DFT results

| Formula | Space group | Case | Functional | Remark | Result |
|---|---|---|---|---|---|
| Mg12PdIn3 | #123 | - | SCAN+rVV10 | - | average DOS within approximately ±0.4 eV of the Fermi level 0.365 states/eV per atom |
| Co2Pd2Ni5 | #12 | - | HSE06 | doubtful: it relaxed to a cell whose proportions differ from the given one's by over 8% | average DOS within approximately ±0.4 eV of the Fermi level 0.273 states/eV per atom; electron spin polarization in an energy window around E_F -20.15 %; maximum atom-resolved spin moment 2.349 μ_B |
| GaSn2Bi | I-42d | - | PBEsol | - | volume per atom 33.4 A^3/atom |
| 1T-PtS2 | - | calcium at the platinum position (Ca_Pt), 1 in 9 | r²SCAN+rVV10 | doubtful: the k-mesh, or the interpolation on it, may be too coarse | relative variation of the volume per atom 3.012 % |
| ScInTe3 | Cc | Lu substituting for Sc, 1 in 6 | PET-OMat-S (machine-learned potential) | doubtful: it includes the strain energy of another functional's geometry | substitutional energy -0.29 eV |
| SnGe4 | Cm | neutral Ge vacancy (site 6 of 8), 30-atom cell, Ge-rich | HSE06 | doubtful: it includes the strain energy of another functional's geometry | formation energy E_f 2.42 eV |
| HfNbCS | #187 | (11-20) slab, 8.3 Å film | r2SCAN | - | average DOS within approximately ±0.2 eV of the Fermi level 0.320 states/eV per atom |
| CuClI | #2 | (100) slab, 16.2 Å film | r2SCAN | - | surface energy per unit area 0.26 J/m^2 |
| Mg8PdAu2 | #71 | (001) slab, 6.2 Å film | r2SCAN | - | surface energy per unit area 0.95 J/m^2 |
| Cu2FeSiSe4 | #42 | neutral silicon vacancy (V_Si), 32-atom cell, from the pure elements | PET-OMat-S (machine-learned potential) | - | formation energy E_f 1.27 eV |
| MgCu2SiSe3Te | #8 | (010) slab, 4.1 Å film | r2SCAN | - | ionization potential (IP) 5.66 eV |
| CaPb4S5 | Immm | (100) surface, 8.3 Å film | r2SCAN | - | calculated electronic band gap 1.90 eV |